(110)-oriented tetragonal CoFe<sub>6</sub> surface (I4/mmm, #139), 7.9 Å film
functional: r2SCAN
magnetization M: 2.6 μB per atom

monoclinic Co<sub>2</sub>V<sub>2</sub>O<sub>7</sub> (cobalt pyrovanadate) (C2/m, #12), (110) facet, 9.8 Å film
functional: r2SCAN
magnetization M: 0.5 μB per atom

Sc2RhGeSi (C2/m), (001) surface, 8.4 Å film
functional: r2SCAN
density of states within about 0.2 eV of the Fermi energy: 0.458 states/eV per atom

B2 PdCu (Pm-3m), Al substituting for Cu, 1 in 16
functional: PBEsol
substitution energy: -2.8 eV

BaAg2Bi2 (P4/nmm), (100) surface, 4.9 Å film
functional: HSE12s
theoretical band gap E<sub>g</sub>: 0.0 eV

monoclinic Hg<sub>5</sub>InCa<sub>10</sub> (Cm, #8), middle pair
functional: r2SCAN
d<sub>min</sub>(In–In): 4.530 angstrom

CaTaGe (P4/nmm), (101) surface, 3.6 Å film
functional: r2SCAN+SOC
remark: doubtful: it includes the strain energy of another functional's geometry
γ<sub>surf</sub>: 1.7 J m⁻²

rhombohedral In<sub>2</sub>ScRbCl<sub>6</sub> (R3, #146)
functional: PBEsol
unit-cell edge length a: 7.598 angstrom
lattice parameter c: 18.94 angstrom

monoclinic BiSr<sub>2</sub>SbO<sub>4</sub>BrCl (Pm, #6)
functional: r2SCAN
atomic volume: 22 A^3/atom

cubic AuNi<sub>3</sub>O (Pm-3m, #221), Cl dopant on an O site, 1 in 7
functional: SOGGA
remark: doubtful: it includes the strain energy of another functional's geometry
substitution energy: 2.7 eV

HfSe<sub>2</sub> (hafnium diselenide), two-dimensional crystal
functional: LDA
VBM depth below vacuum: 5.8 eV

rhombohedral Ga<sub>4</sub>AgCu<sub>3</sub>O<sub>8</sub> (R-3m, #166)
functional: r2SCAN
electron band mass: 0.46 m₀

hexagonal RhHfGe (P-62m, #189)
functional: PBEsol
atomic volume: 16 A^3/atom

TaWMo5 (I4mm), neutral Mo-on-Ta antisite, 35-atom cell, from the pure elements
functional: PBEsol
formation energy E<sub>f</sub>: 0.6 eV

L12 NiFe<sub>3</sub> (Pm-3m, #221)
functional: PBEsol
remark: doubtful
avg. Fermi velocity v<sub>F</sub>: 2.428 10⁵ m/s

(001)-oriented tetragonal Co<sub>4</sub>SrGe<sub>6</sub> surface (I-42m, #121), 8.5 Å film
functional: HSE06
theoretical minimum vertical band gap: 0.213 eV